DFT results

transition-state theory on rev-vdW-DF2//r2SCAN+rVV10 (no better than guessing on published processes) gives the initial uptake of MoCl5 after the inhibitor (dimethylamino)trimethylsilane (100 Pa; a layer with a one-molecule gap in each cell wherever it stays) on disordered RuO2 layer on Ru(0001), with 3.8 OH per nm² (a model of ruthenium's native oxide) versus amorphous SiO2 with 4.1 OH per nm² (10 Pa precursor partial pressure) (remark: this method missed its lab check on sticking probabilities; first steps on ideal surfaces, not a film's selectivity; one patch of a glass that a learned potential made; the limits are for a further step that takes 1 s or no time; the slab has a lower form; this approach missed its lab check on selectivity; uptake on oxidised Ru may be too low) a lower limit of log10 of the uptake rate on oxidised Ru over that on SiO2 (250 °C) of 1.3 and a upper limit of log10 of the uptake rate on oxidised Ru over that on SiO2 (250 °C) of 8.4.